{"formula": "CdSnSb2", "sg": "R3m", "xc": "GGA-PBE", "density of electronic states g(E) within roughly 0.2 eV on either side of the Fermi level [states/eV per atom]": 0.213, "average v_F [10⁵ m/s]": 4.577}
{"formula": "CoPd(10-10) surface", "sg": "P-3m1", "case": "slab thickness = 4.5 Å", "xc": "r²SCAN", "density of electronic states g(E) within roughly 0.2 eV on either side of the Fermi level [states/eV per atom]": 0.940, "spin polarization near the Fermi level [%]": -72.46, "maximum site-projected spin moment [μ_B]": 2.117}
{"formula": "TiMg(110) surface", "sg": "Pm-3m", "case": "slab thickness = 7.1 Å", "xc": "r²SCAN", "density of electronic states g(E) within roughly 0.2 eV on either side of the Fermi level [states/eV per atom]": 1.604}
{"formula": "MoAl12", "sg": "Im-3", "case": "(001) surface, 7.5 Å film", "xc": "GGA-PBE", "density of electronic states g(E) within roughly 0.2 eV on either side of the Fermi level [states/eV per atom]": 0.389}
{"formula": "Ta2NbP3", "case": "(10-10) surface slab, ~10 Å slab cut parallel to {11-20} of the hexagonal parent structure, with Zr occupying the outermost Ta sites", "xc": "LDA", "density of electronic states g(E) within roughly 0.2 eV on either side of the Fermi level [states/eV per atom]": 0.701}
{"formula": "Li6AgZn(10-10) surface", "sg": "R-3m", "case": "slab thickness = 3.9 Å", "xc": "GGA-PBE", "density of electronic states g(E) within roughly 0.2 eV on either side of the Fermi level [states/eV per atom]": 0.449}
{"formula": "NaAlSi", "sg": "P4/nmm", "xc": "LDA", "density of electronic states g(E) within roughly 0.2 eV on either side of the Fermi level [states/eV per atom]": 0.149}
{"formula": "anti-ThCr2Si2-type Gd2BiO2(101) surface", "case": "slab thickness = 7.4 Å", "xc": "GGA-PBEsol", "density of electronic states g(E) within roughly 0.2 eV on either side of the Fermi level [states/eV per atom]": 0.282, "spin polarization near the Fermi level [%]": -30.67, "maximum site-projected spin moment [μ_B]": 6.762}
{"formula": "Au2PbP2(110) surface", "sg": "Cmcm", "case": "slab thickness = 12.7 Å", "xc": "LDA", "remark": "doubtful", "density of electronic states g(E) within roughly 0.2 eV on either side of the Fermi level [states/eV per atom]": 0.312}
{"formula": "Ru(10-10) surface", "case": "slab thickness = 9.3 Å", "xc": "LDA (VWN)", "density of electronic states g(E) within roughly 0.2 eV on either side of the Fermi level [states/eV per atom]": 1.275}
{"formula": "PdSi", "sg": "P4/nmm", "case": "(001) surface, 5.0 Å film", "xc": "PW91", "remark": "doubtful", "density of electronic states g(E) within roughly 0.2 eV on either side of the Fermi level [states/eV per atom]": 0.281}
{"formula": "RuCoNiGe6", "sg": "Imm2", "case": "(110) surface, 6.6 Å film", "xc": "GGA-PBEsol", "remark": "doubtful", "density of electronic states g(E) within roughly 0.2 eV on either side of the Fermi level [states/eV per atom]": 0.432}